Calculated properties

| Crystal | Space group | Case | Method | Result |
|---|---|---|---|---|
| Cr3 O6 Ti1 | No. 146 | - | PET-OMat-S (machine-learned potential) | stiffness matrix element C44 99.49 GPa |
| LaTaO4 (lanthanum tantalate) | No. 115 | using the LuTaO4 cell parameters | HSE06@PBE | calculated E_g 3.29 eV |
| B4 V3 | No. 71 | - | DFT-PBEsol | DOS near E_F (about ±0.2 eV) 0.404 states/eV per atom |
| ordered Sn0.1Si0.4Ge0.5 | No. 119 | -1% uniaxial deformation along [001] | GFN1-xTB (tight binding) | V/N 23.9 Å^3/atom |